Calculated properties

Calculations on NaIrS2 (P-3m1) with r2SCAN, of the electrons alone, at long wavelengths yield a birefringence of 0.893 and a refractive index of 2.918.